Calculated properties

Within rev-vdW-DF2, orthorhombic C [#69] (-1% uniaxial strain along [100]) is found to have an energy relative to the unstrained cell of 2.895 meV/atom and a uniaxial stress, positive in tension of -10.32 GPa.
trigonal Cu2 Ga1 In1 O4 [#164] (+1.2% biaxial strain in the (0001) plane) was studied in DFT (PBE), where its energy relative to the unstrained cell equals 2.262 meV/atom and its mean in-plane stress, positive in tension equals 2.286 GPa.
Within EAM (force field), rhombohedral Ag1 Co1 [#166] (+2.25% uniaxial strain along [0001]) is found to have an energy relative to the unstrained cell of 4.375 meV/atom and a uniaxial stress, positive in tension of 4.359 GPa.
rhombohedral Al1 As5 Ga6 P2 [#160] (+2% uniaxial strain along [0001], other dimensions held) was studied in SevenNet-0 (machine-learned potential), where its energy relative to the unstrained cell equals 3.116 meV/atom and its uniaxial stress, positive in tension equals 2.162 GPa.
Within PET-OMAD-S (machine-learned potential), hexagonal Hf1 N2 Zr1 [#187] (+0.8% biaxial strain in the (0001) plane) is found to have an energy relative to the unstrained cell of 2.405 meV/atom and a mean in-plane stress, positive in tension of 4.155 GPa.
Within MACE-MPA-0 (machine-learned potential), Co4HfZrSi4 [C2/m] (+3% uniaxial strain along [100]) is found to have an energy relative to the unstrained cell of 7.541 meV/atom and a uniaxial stress, positive in tension of 5.916 GPa.
Ga3AlN4 [Pm] (-0.75% biaxial strain in the (001) plane) was studied in PET-MAD-S 1.6 (machine-learned potential), where its energy relative to the unstrained cell equals 1.603 meV/atom and its mean in-plane stress, positive in tension equals -3.066 GPa.
trigonal In1 N3 Sc1 Y1 [#156] (+3% biaxial strain in the (0001) plane, other dimensions held) was studied in PET-OMAD-S (machine-learned potential), where its energy relative to the unstrained cell equals 29.10 meV/atom and its mean in-plane stress, positive in tension equals 11.68 GPa.
hexagonal La2 S1 Se2 [#187] (-2.4% biaxial strain in the (10-10) plane) was studied in r2SCAN meta-GGA, where its energy relative to the unstrained cell equals 9.162 meV/atom and its mean in-plane stress, positive in tension equals -1.785 GPa.
orthorhombic Ni<sub>2</sub>Si (+3% biaxial strain in the (001) plane) was studied in PET-MAD-S 1.6 (machine-learned potential), where its energy relative to the unstrained cell equals 16.26 meV/atom and its mean in-plane stress, positive in tension equals 7.666 GPa.
Within PET-OMat-S (machine-learned potential), thiospinel NiCo<sub>2</sub>S<sub>4</sub> (+0.8% uniaxial strain along [110]) is found to have an energy relative to the unstrained cell of -0.003 meV/atom and a uniaxial stress, positive in tension of 0.746 GPa.
Within MEAM (force field), tetragonal Mn1 Ni3 [#123] (+1.6% uniaxial strain along [001], other dimensions held) is found to have an energy relative to the unstrained cell of 2.044 meV/atom and a uniaxial stress, positive in tension of 3.577 GPa.
Within DFT (PBE), Ba2ZrTiO6 [P4mm] (+1.5% biaxial strain in the (110) plane) is found to have an energy relative to the unstrained cell of 4.531 meV/atom and a mean in-plane stress, positive in tension of 3.509 GPa.
rhombohedral Bi2 Fe1 O6 Sc1 [#146] (+0.5% biaxial strain in the (0001) plane) was studied in CHGNet 0.3.0 (machine-learned potential), where its energy relative to the unstrained cell equals 0.427 meV/atom and its mean in-plane stress, positive in tension equals 1.003 GPa.
Within DFT (PBEsol), cubic H3 K1 Nb1 [#221] (-1% biaxial strain in the (111) plane) is found to have an energy relative to the unstrained cell of 1.470 meV/atom and a mean in-plane stress, positive in tension of -1.478 GPa.
Within Stillinger-Weber (force field), orthorhombic Cd1 S3 Zn2 [#44] (-0.5% biaxial strain in the (100) plane) is found to have an energy relative to the unstrained cell of 0.412 meV/atom and a mean in-plane stress, positive in tension of -0.629 GPa.